First-principles data

* CdO (Pm-3n), (111) surface, 5.4 Å film: BLYP ionization potential 5.4 eV
* BaAlSiF (P4/nmm), (100) surface, 16.8 Å film: HISS ionization potential 3.4 eV
* YAgSe<sub>2</sub> (P2<sub>1</sub>2<sub>1</sub>2<sub>1</sub>), (001) surface, 20.4 Å film: EV93 ionization potential 5.5 eV
* K2CdO2 (Pbcn), (010) surface, 6.1 Å film: PBEsol (remark: doubtful: the cells may differ in a second way, such as a distortion that only some of them made, so their differences needn't come from the stated change) ionization potential 2.6 eV
* Ge<sub>4</sub>SSe<sub>3</sub>, Ga<sub>Ge</sub> defect (site 3 of 4) in a sheet, 1 in 16: HISS ionization potential 4.5 eV
* MgHgBeS<sub>3</sub> (P3m1), (11-20) surface, 7.7 Å film: WC ionization potential 5.9 eV
* AgInTiS<sub>3</sub>, (010) thin film, about 8 Å thick (on the ordered crystal's own axes), with Li for the outermost In: vdW-DF3-opt1 ionization potential 4.6 eV
* rutile magnesium fluoride (P4<sub>2</sub>/mnm), (001) surface, 13.8 Å film: r²SCAN ionization potential 8.2 eV
* Rb<sub>2</sub>NaRhBr<sub>6</sub>, (10-10) thin film, about 13 Å thick (on the ordered crystal's own axes), with Cs for the outermost Rb: PBEsol ionization potential 5.0 eV
* ZrSnTe<sub>4</sub> (Cmc2<sub>1</sub>), 2D sheet, 2 layers: rev-vdW-DF2 ionization potential 4.7 eV
* SnGeSeTe (Cc), (010) surface, 12.6 Å film: HSE06 ionization potential 4.9 eV
* lanthanum diselenide (P2<sub>1</sub>/c), (001) surface, 16.8 Å film: r²SCAN ionization potential 4.9 eV
* SnTeS4, Ta substituting for Sn in a sheet, 1 in 12: PBEsol ionization potential 5.4 eV
* CdHgSeTe (R3m), (11-20) surface, 8.9 Å film: HSE06 ionization potential 5.8 eV
* Pb4CdS5 (Immm), (100) surface, 8.2 Å film: PBEsol ionization potential 4.7 eV
* Cd<sub>4</sub>HgS<sub>3</sub>Te<sub>2</sub> (Cm), (010) surface, 4.3 Å film: HSE06 ionization potential 6.1 eV